The etch step (*Si)SiCl3 + HCl(g) → *SiH + SiCl4(g) (HCl breaking the last Si-Si back bond; once the site has reacted with 2 HCl) on Si(111) with one H bonded to every outermost Si atom (1.15 nm² cell) was studied in transition-state theory on ωB97M-V//r2SCAN+rVV10 with a CCSD(T) cluster correction (remark: r2SCAN+rVV10 missed its lab check on barriers; a higher saddle may lie on the way; other bonds change too), where its log10 of the rate per empty site in s⁻¹ for gas-phase reactant at 1 Torr crossing the barrier at 25 °C equals -27.5, its log10 of the rate per empty site in s⁻¹ for gas-phase reactant at 1 Torr crossing the barrier at 250 °C equals -14.4, its log10 of the rate per empty site in s⁻¹ for gas-phase reactant at 1 Torr crossing the barrier at 600 °C equals -7.3, its common logarithm of the elementary-step rate constant in s⁻¹ at 25 °C, referenced to the adsorbed state equals -21.4 and its common logarithm of the elementary-step rate constant in s⁻¹ at 250 °C, referenced to the adsorbed state equals -7.3.